{"formula": "Pt5CdAs", "sg": "P4/mmm", "xc": "r2SCAN+rVV10", "ρ [g/cc]": 17.06, "energy relative to competing phases [meV/atom]": -14, "cohesive energy [eV per atom]": 5.29, "DOS(EF) [per eV per atom]": 0.41}
{"formula": "Ca1 P3", "sg": "P-1", "xc": "r2SCAN+rVV10", "magnetic moment per atom [Bohr magnetons per atom]": 0.0}
{"formula": "ThGeTe4", "sg": "Cmc21", "xc": "r2SCAN+D4", "ρ [g/cc]": 6.59, "energy relative to competing phases [meV/atom]": 32}
{"formula": "Br4 Hg1 Pb1", "sg": "C2/m", "xc": "DFT-HSE06", "computed Eg (direct) [eV]": 3.02}
{"formula": "Co1 F4 Ni1", "sg": "Cmmm", "xc": "derived from harmonic phonons (r2SCAN+U, with PBEsol+U's Born charges)", "CV/V (r2SCAN+U, harmonic, T = 298 K) [MJ/(m³·K)]": 3.06}
{"formula": "KHCO3", "sg": "P1", "xc": "DFT-r2SCAN", "phonon frequency with the largest IR intensity [cm⁻¹]": 3356, "integrated intensity of the strongest infrared band [km/mol per formula unit]": 1575, "volume-normalised total infrared band strength [km/mol per Å³]": 57.46, "fraction of the total IR intensity in the strongest line [%]": 35, "highest Γ-point phonon frequency without LO–TO splitting [cm⁻¹]": 3356}
{"formula": "Ba2 Mg6 Y5", "sg": "I4/mmm", "xc": "DFT-PBEsol", "magnetic moment per atom [Bohr magnetons per atom]": 0.0}
{"formula": "double perovskite Ba2InSbO6", "xc": "DFT-r2SCAN", "ρ [g/cc]": 7.08, "energy relative to competing phases [meV/atom]": -73, "cohesive energy [eV per atom]": 5.02, "expt.": "Ba2InSbO6 (tetragonal): density 7.33 g/cm³"}
{"formula": "K1 Se4 Ta2", "sg": "Imm2", "xc": "DFT-r2SCAN", "ρ [g/cc]": 6.66, "cohesive energy [eV per atom]": 4.95, "DOS(EF) [per eV per atom]": 0.43}
{"formula": "Cu1 Ge2 P2", "sg": "P1", "xc": "DFT-r2SCAN", "ρ [g/cc]": 4.69, "cohesive energy [eV per atom]": 3.75, "DOS(EF) [per eV per atom]": 0.152}
{"formula": "H2 Rh2 Zn1", "sg": "I4/mmm", "xc": "DFT-r2SCAN", "volume per atom [A^3/atom]": 9}
{"formula": "Ga4 Ni1 Y1", "sg": "Cmcm", "xc": "phonons alone in r2SCAN, at 300 K", "mean free path of conduction electrons at 300 K with the r2SCAN meta-GGA [nm]": 8.0}